Simulation summary

* N on the O site near the a-SiO2/a-InGaZnO4 heterointerface (interface model 2), 1.5 Å from interface 1 on the amorphous InGaZnO4 side: DFT (r2SCAN) (remark: one site in one model; one charge is only metastable; the glass itself may hold the carrier; the defect moves or rebonds away from this site; an unsure charge correction; the same calculation in HSE06 missed its lab check) Fermi level above the amorphous InGaZnO4 VBM at which charge states +4 and +3 have equal formation energy 1.58 eV
* Ga vacancy decorated with 3 H near the a-Al2O3/a-InGaZnO4 heterointerface, 2.2 Å from interface 1 on the amorphous InGaZnO4 side: TASK (remark: one site in one model; the glass itself may hold the carrier; the passivant doesn't stay bonded at the defect; the defect moves or rebonds away from this site; includes a wider rearrangement of the stack; its depth differs with its charge; the same calculation in HSE06 missed its lab check) Fermi level above the amorphous InGaZnO4 VBM at which charge states +2 and 0 have equal formation energy 0.07 eV